{"compound": "amorphous In-Zn-O with In:Zn = 1:5", "system": "O atom (bonded to 4 Zn; 3.18 Å from the defect) at an O vacancy (charge 0; the missing O was bonded to 4 Zn; nearest metals Zn at 1.6 Å, Zn at 1.7 Å, Zn at 1.8 Å, Zn at 2.0 Å and Zn at 3.4 Å)", "method": "HSE06 on r2SCAN geometries", "remark": "such values missed their lab check; a learned potential made the glass", "C_Q(¹⁷O) [MHz]": -1.89}
{"compound": "amorphous In-Zn oxide (In:Zn = 1:3)", "system": "O atom (bonded to 4 Zn; 3.93 Å from the defect) at interstitial H (charge +1; as a hydroxyl; nearest metals Zn at 2.4 Å, Zn at 2.5 Å, Zn at 2.7 Å, In at 2.8 Å and Zn at 3.0 Å)", "method": "LAK on r2SCAN geometries", "remark": "such values missed their lab check; a learned potential made the glass; the sign means little, as η is near 1", "C_Q(¹⁷O) [MHz]": 1.97}
{"compound": "amorphous 1:4:1 indium-gallium-zinc oxide", "system": "O atom (bonded to 2 Ga and 1 Zn; 2.72 Å from the defect) at an O vacancy holding two H (charge +2; as one H on metal and a hydroxyl; the missing O was bonded to 3 Ga; nearest metals Ga at 1.5 Å, Zn at 2.9 Å, Ga at 3.0 Å, Ga at 3.0 Å and Ga at 3.0 Å)", "method": "LAK on r2SCAN geometries", "remark": "such values missed their lab check; a learned potential made the glass; includes a lasting rearrangement of the glass", "C_Q(¹⁷O) [MHz]": 4.30}
{"compound": "amorphous Ga-Zn-O with Ga:Zn = 5:1", "system": "O atom (bonded to 2 Ga and 1 Zn at 1.88 to 2.02 Å), defect-free, melt-quenched sample 3", "method": "r2SCAN", "remark": "such values missed their lab check; a learned potential made the glass", "C_Q(¹⁷O) [MHz]": 6.12, "asymmetry parameter of the nuclear quadrupole interaction": 0.65}
{"compound": "amorphous Ga-Zn-O with Ga:Zn = 1:1", "system": "O atom (bonded to 3 Ga at 1.84 to 1.93 Å), defect-free, melt-quenched sample 4", "method": "HSE06 on r2SCAN geometries", "remark": "such values missed their lab check; a learned potential made the glass", "C_Q(¹⁷O) [MHz]": 6.29}
{"compound": "amorphous 3:1:1 indium-gallium-zinc oxide", "system": "O atom (bonded to 3 Ga; 3.00 Å from the defect) at interstitial H (charge -1; as H on metal; nearest metals In at 1.8 Å, In at 2.3 Å, In at 2.7 Å, In at 3.0 Å and Ga at 3.2 Å)", "method": "r2SCAN", "remark": "such values missed their lab check; a learned potential made the glass; usually not the lowest form at this charge", "C_Q(¹⁷O) [MHz]": 5.20, "asymmetry parameter of the nuclear quadrupole interaction": 0.12}
{"compound": "amorphous In-Zn-O with In:Zn = 1:1", "system": "O atom (bonded to 3 In and 2 Zn; 3.95 Å from the defect) at interstitial H (charge +1; as a hydroxyl; nearest metals In at 2.6 Å, Zn at 2.6 Å, In at 2.6 Å, In at 2.7 Å and In at 3.2 Å)", "method": "HSE06 on r2SCAN geometries", "remark": "such values missed their lab check; a learned potential made the glass", "C_Q(¹⁷O) [MHz]": 1.29}
{"compound": "amorphous In-Ga-O with In:Ga = 2:1", "system": "O atom (bonded to 3 In and 1 Ga; 3.21 Å from the defect) at an O vacancy holding one H (charge +1; as H on metal; the missing O was bonded to 2 In and 2 Ga; nearest metals Ga at 2.0 Å, In at 2.0 Å, In at 2.2 Å, Ga at 2.5 Å and Ga at 3.7 Å)", "method": "r2SCAN", "remark": "such values missed their lab check; a learned potential made the glass", "C_Q(¹⁷O) [MHz]": 2.04, "asymmetry parameter of the nuclear quadrupole interaction": 0.64}
{"compound": "amorphous Ga-Zn-O with Ga:Zn = 2:1", "system": "O atom (bonded to 1 Ga and 3 Zn at 1.84 to 2.10 Å), defect-free, melt-quenched sample 6", "method": "HSE06 on r2SCAN geometries", "remark": "such values missed their lab check; a learned potential made the glass", "C_Q(¹⁷O) [MHz]": -2.77}
{"compound": "amorphous In-Ga-O with In:Ga = 1:5", "system": "O atom (bonded to 2 In and 2 Ga; to 3 In and 1 Ga without the defect; 2.51 Å from the defect) at interstitial H (charge -1; as a hydroxyl; nearest metals Ga at 2.4 Å, Ga at 2.7 Å, In at 2.7 Å, Ga at 2.8 Å and In at 3.2 Å)", "method": "r2SCAN", "remark": "such values missed their lab check; a learned potential made the glass; it may ionize in a larger cell; metals trap two of the electrons, and in HSE06 such forms are almost never as stable as charge +1; the sign means little, as η is near 1", "C_Q(¹⁷O) [MHz]": -1.45, "asymmetry parameter of the nuclear quadrupole interaction": 0.95}
{"compound": "amorphous 1:2:1 indium-gallium-zinc oxide", "system": "O atom (bonded to 2 Ga and 1 Zn at 1.82 to 1.97 Å), defect-free, melt-quenched sample 5", "method": "r2SCAN", "remark": "such values missed their lab check; a learned potential made the glass; the sign means little, as η is near 1", "C_Q(¹⁷O) [MHz]": -5.37, "asymmetry parameter of the nuclear quadrupole interaction": 0.93}
{"compound": "amorphous Ga-Zn-O with Ga:Zn = 1:2", "system": "O atom (bonded to 2 Ga and 2 Zn; to 1 Ga and 3 Zn without the defect; 3.64 Å from the defect) at an O vacancy (charge 0; the missing O was bonded to 1 Ga and 3 Zn; nearest metals Zn at 1.4 Å, Zn at 1.8 Å, Zn at 1.8 Å, Ga at 3.2 Å and Zn at 3.2 Å)", "method": "LAK on r2SCAN geometries", "remark": "such values missed their lab check; a learned potential made the glass; includes a lasting rearrangement of the glass", "C_Q(¹⁷O) [MHz]": 3.11}
{"compound": "amorphous 3:1:2 indium-gallium-zinc oxide", "system": "O atom (bonded to 3 In and 1 Zn; 3.85 Å from the defect) at an O vacancy holding one H (charge -1; as H on metal; the missing O was bonded to 3 In and 1 Ga; nearest metals In at 2.0 Å, Ga at 2.1 Å, In at 2.2 Å, In at 2.2 Å and Zn at 3.3 Å)", "method": "LAK on r2SCAN geometries", "remark": "such values missed their lab check; a learned potential made the glass; it may ionize in a larger cell; metals trap two of the electrons, and in HSE06 such forms are almost never as stable as charge +1", "C_Q(¹⁷O) [MHz]": 3.15}
{"compound": "amorphous 2:1:1 indium-gallium-zinc oxide", "system": "O atom (bonded to 1 In, 1 Ga and 1 Zn; 3.01 Å from the defect) at an O vacancy with one H 3.1 Å away (charge -1; as H on metal; the missing O was bonded to 1 Ga and 2 Zn; the metals nearest to the vacant site are Zn at 1.6 Å, Ga at 1.6 Å, Zn at 2.2 Å, Zn at 2.6 Å and In at 3.3 Å)", "method": "r2SCAN", "remark": "such values missed their lab check; a learned potential made the glass; the structure isn't a minimum in HSE06; it may ionize in a larger cell; metals trap two of the electrons, and in HSE06 such forms are almost never as stable as charge +1", "C_Q(¹⁷O) [MHz]": 4.12, "asymmetry parameter of the nuclear quadrupole interaction": 0.86}
{"compound": "amorphous In-Zn oxide (In:Zn = 5:1)", "system": "O atom (bonded to 2 In and 2 Zn; 3.92 Å from the defect) at an O vacancy (charge +2; the missing O was bonded to 4 In; nearest metals In at 1.8 Å, In at 2.4 Å, In at 2.9 Å, In at 3.0 Å and Zn at 3.2 Å)", "method": "r2SCAN", "remark": "such values missed their lab check; a learned potential made the glass", "C_Q(¹⁷O) [MHz]": 2.67, "asymmetry parameter of the nuclear quadrupole interaction": 0.58}
{"compound": "amorphous In-Ga-Zn oxide (In:Ga:Zn = 2:1:3)", "system": "O atom (bonded to 2 In and 1 Zn; 3.05 Å from the defect) at interstitial H (charge +1; as a hydroxyl; nearest metals Zn at 2.4 Å, In at 2.5 Å, Zn at 2.7 Å, In at 2.7 Å and Ga at 3.0 Å)", "method": "LAK on r2SCAN geometries", "remark": "such values missed their lab check; a learned potential made the glass; includes a lasting rearrangement of the glass", "C_Q(¹⁷O) [MHz]": 5.02}